crystal, case, theory, remark, result
low-density a-InGaZnO4 model with ρ = 5.24 g·cm⁻³, "O vacancy (charge +1; the missing O was bonded to 2 In and 1 Ga; nearest metals In at 1.9 Å, In at 2.0 Å, Ga at 2.1 Å, Ga at 2.9 Å and In at 3.5 Å)", LAK on r2SCAN geometries, not checked against measurements; a learned potential made the glass; this form is never the stable one in HSE06, "rms EPR linewidth ΔB_rms (whole pattern, In, Ga and H hyperfine structure) 270.3 mT; standard deviation of the full EPR spectrum due to In, Ga and H hyperfine splittings excluding the largest-contributing nucleus 103.6 mT; fractional spin participation ratio in a supercell of approximately 170 atoms 0.054"
"freestanding ZrO2 membrane with (101) faces and 8 cation layers, derived from the polar oIII polymorph (Pca2_1)", "polar axis c, with 1 × (3 O replaced by 2 N) on each face per 37 Å² cell, faces named by its polarization as cut", one-shot HSE06 on r2SCAN+rVV10 orbitals and geometries, "not checked against measurements; the film left that phase as it relaxed, and what it became depends on the search; the k-mesh can miss a band edge", surface ionization energy at the positive end of the polarization 5.84 eV; ionization energy (IE) at the face with negative polarization charge 5.89 eV; EA of the positively polarized surface 1.53 eV; E_vac − E_CBM at the negative polar face 1.57 eV; calculated bandgap (counting any surface states) 4.3 eV
the reaction CHCHCHCHCC* → CCHCHCHCC* + H* on Mo/N-terminated β-Mo2N(001), -, RPBE//rev-vdW-DF2, -, barrier height from the adsorbed reactant to the transition state 0.51 eV
gas-phase EI fragmentation AlCl2(AsH3) + e⁻ → [AlCl(AsH3)]⁺ + Cl + 2e⁻, -, ωB97M-V//ωB97X-D3(BJ), not checked against measurements, thermochemical threshold at 0 K 10.96 eV
a-AlN, "one H2 molecule, single-cell bottleneck in a ring containing 4 aluminum and 4 nitrogen atoms, center-to-nearest-atom distance 1.72 Å in the pristine glass, closest approach 1.65 Å between H and N", rev-vdW-DF2 on r2SCAN+rVV10 geometries, "not checked against measurements; a learned potential made the glass; for the intact gas, which may also react with the glass", energy barrier for permeation from the gas phase to the highest saddle point on the most favourable path through the glass 2.90 eV; E_a for diffusion (highest transition state on the easiest route through the glass vs. the most stable site) 2.21 eV
Co(CO)4 on Co/Si-terminated CoSi2(110), -, rev-vdW-DF2, "this method missed its lab check; a pose with a barely broken bond is lower; some starts fell apart, so it may be short-lived", "binding energy to the surface (negative if bound) -1.82 eV; formation energy relative to Co(s), CH4(g), H2O(g) and H2(g) 6.82 eV"
"freestanding HfO2 membrane with (111) faces and 2 cation layers, derived from the polar oIII polymorph (Pca2_1)", "c as polar axis, positive polar surface functionalized with OH⁻ and negative one with H⁺, areal density 1 per 45 Å² each", r2SCAN+rVV10, not checked against measurements; sensitive to the arrangement of H; the k-mesh can miss a band edge, electron affinity from the bulk CBM at the positive polar surface 2.36 eV; bulk-referenced electron affinity (negative polarization face) 1.59 eV
O interstitial segregant at the (114)[1-10] symmetrical tilt grain boundary in C11b-type MoSi2, "most stable interstitial segregation site, A = 0.81 nm² per solute atom", DFT-r2SCAN, not checked against measurements, segregation energy referenced to an interstitial site in bulk MoSi2 (negative values favor segregation) -2.86 eV